Computed values

Q: What does PET-MAD-S 1.6 (machine-learned potential) give for trigonal Pb2SSe [P3m1, #156]?
A: The lowest optical phonon at the zone centre (negative if imaginary) is 28.40 cm⁻¹.

Task: estimate the DFT (PBEsol) result for a neutral S self-interstitial in trigonal Cd3S2Se [P3m1, #156] (36-atom cell).
Answer: largest shift of a host atom 1.139 Å

Task: estimate the DFT-LDA result for a neutral vacancy on the As sublattice (site 3 of 3) in trigonal In6N2As3Sb [P3m1, #156] (36-atom cell) (remark: doubtful).
Answer: net spin moment of the cell 0.335 μB and largest spin moment on one atom 0.042 μB

Q: What does DFT (PBEsol) give for SnGeSi [Imm2]?
A: The lattice constant a is 4.110 Å, the lattice constant b is 12.49 Å, the lattice constant c is 5.887 Å, the density is 4.824 g/cm³, the mean distance to the nearest neighbour is 2.474 Å and the shortest distance between two atoms other than H is 2.404 Å.